DFT results

| Crystal | Space group | System | Method | Remark | Result |
|---|---|---|---|---|---|
| wurtzite aluminium nitride | P6<sub>3</sub>mc, hexagonal | +1.12% [11-20]/[1-100] shear strain | HSE06 hybrid DFT | - | average nearest-neighbour interatomic distance 1.884 Å; minimum first-shell coordination distance d<sub>min</sub> of N 1.884 Å; distance from nitrogen to the furthest atom in its first coordination sphere 1.898 Å |
| zinc-blende ZnTe | - | +2.25% [110]/[001] shear strain | HSE06 hybrid DFT | - | average nearest-neighbour interatomic distance 2.651 Å; minimum first-shell coordination distance d<sub>min</sub> of Te 2.651 Å; distance from tellurium to the furthest atom in its first coordination sphere 2.671 Å |
| YRhH6 | R-3m | -3% uniaxial strain along [0001], other dimensions held | HSE06 hybrid DFT | - | average nearest-neighbour interatomic distance 1.723 Å; minimum first-shell coordination distance d<sub>min</sub> of H 1.624 Å; distance from hydrogen to the furthest atom in its first coordination sphere 1.624 Å |
| CuAu | Pm-3m, cubic | cell parameters taken from PdCu | r2SCAN meta-GGA | - | average nearest-neighbour interatomic distance 2.584 Å; average of the 8 shortest interatomic distances from the Au site 2.584 Å |
| lutetium oxide fluoride | R-3m, rhombohedral | cell parameters taken from DyOF | DFT (PBEsol) | - | average nearest-neighbour interatomic distance 2.293 Å; average of the 8 shortest interatomic distances from the Lu site 2.343 Å |
| AlFeLa<sub>2</sub>O<sub>6</sub> | C2/m, monoclinic | +3% (001) biaxial strain, out-of-plane dimension fixed | r2SCAN meta-GGA | - | average nearest-neighbour interatomic distance 2.048 Å; minimum first-shell coordination distance d<sub>min</sub> of La 2.411 Å; distance from lanthanum to the furthest atom in its first coordination sphere 2.570 Å |
| Ti2Se | P63/mmc | on the lattice of Hf2Se | r2SCAN meta-GGA | - | average nearest-neighbour interatomic distance 2.756 Å; average of the 6 shortest interatomic distances from the Ti site 2.892 Å |
| LaIrFeB2 | I-4m2 | on the lattice of ScIrFeB2 | r2SCAN meta-GGA | - | average nearest-neighbour interatomic distance 2.199 Å; average of the 16 shortest interatomic distances from the La site 2.845 Å |
| NiLa<sub>4</sub>O<sub>8</sub> | Cmmm, orthorhombic | +1.5% [010]/[001] shear strain | r2SCAN meta-GGA | - | average nearest-neighbour interatomic distance 2.079 Å; minimum first-shell coordination distance d<sub>min</sub> of Ni 1.829 Å; distance from nickel to the furthest atom in its first coordination sphere 1.993 Å |
| Ti<sub>2</sub>N<sub>2</sub>BrI | Pmm2, orthorhombic | cell parameters taken from Hf<sub>2</sub>N<sub>2</sub>BrI | rev-vdW-DF2 | - | average nearest-neighbour interatomic distance 2.293 Å; average of the 4 shortest interatomic distances from the Ti site 2.065 Å |
| Fe<sub>3</sub>Re<sub>5</sub> | Cmmm, orthorhombic | cell parameters taken from Mn<sub>5</sub>Fe<sub>3</sub> | DFT (PBEsol) | doubtful | average nearest-neighbour interatomic distance 2.376 Å; average of the 12 shortest interatomic distances from the Re site 2.437 Å |
| A15 Nb3Sn | Pm-3n | -3% biaxial strain in the (110) plane, other dimensions held | r2SCAN meta-GGA | - | average nearest-neighbour interatomic distance 2.650 Å; minimum first-shell coordination distance d<sub>min</sub> of Nb 2.566 Å; distance from niobium to the furthest atom in its first coordination sphere 3.266 Å |
| Mn<sub>4</sub>Si<sub>7</sub> | P-4c2, tetragonal | uniaxial strain ∥ [001]: +1.6%, transverse dimensions constant | r2SCAN meta-GGA | - | average nearest-neighbour interatomic distance 2.300 Å; minimum first-shell coordination distance d<sub>min</sub> of Si 2.272 Å; distance from silicon to the furthest atom in its first coordination sphere 2.880 Å |
| AlGa<sub>4</sub>BAs<sub>6</sub> | P3m1, trigonal | cell parameters taken from Ga<sub>4</sub>AlBP<sub>6</sub> | r2SCAN meta-GGA | - | average nearest-neighbour interatomic distance 2.268 Å; average As-site bond length (first coordination sphere) 2.305 Å |
| In3Al2PSb4 | Cm | +3% shear strain between [010] and [001] | HSE06 hybrid DFT | - | average nearest-neighbour interatomic distance 2.613 Å; minimum first-shell coordination distance d<sub>min</sub> of P 2.391 Å; distance from phosphorus to the furthest atom in its first coordination sphere 2.594 Å |
| Lu<sub>6</sub>TeO<sub>12</sub> | R-3, rhombohedral | cell parameters taken from Sc<sub>6</sub>TeO<sub>12</sub> | HSE06 hybrid DFT | - | average nearest-neighbour interatomic distance 2.003 Å; average of the 6 shortest interatomic distances from the Lu site 2.169 Å |